DFT results

wurtzite GaN (space group P63mc); r²SCAN (remark: the highest polar mode's); Γ-point TO mode frequency 554 cm-1 [expt.: zone-centre TO phonon 555 cm⁻¹ (wurtzite, E1, Raman spectroscopy)]
B1 rubidium fluoride; MS2; Γ-point TO mode frequency 146 cm-1 [expt.: zone-centre TO phonon 156 cm⁻¹ (infrared reflectivity oscillator fit)]
cubic boron arsenide; optB88-vdW; Γ-point TO mode frequency 674 cm-1 [expt.: zone-centre TO phonon 704 cm⁻¹ (zincblende, 11B-dominated mode in natural-isotope BAs, no LO-TO splitting observed, Raman spectroscopy)]
AlN (space group F-43m); rVV10; Γ-point TO mode frequency 631 cm-1 [expt.: zone-centre TO phonon 651 cm⁻¹ (zincblende)]